First-principles data

| Formula | Symmetry | Case | Functional | Result |
|---|---|---|---|---|
| La2RuBiO6 | Fm-3m, no. 225 | - | DFT (LDA) | total magnetic moment per atom 0.1 μB/atom |
| mercury sulfide (HgS) | P3121, no. 152 | at 2 GPa | DFT-PBEsol | N(E) within ~0.2 eV of EF 0.390 states/eV per atom |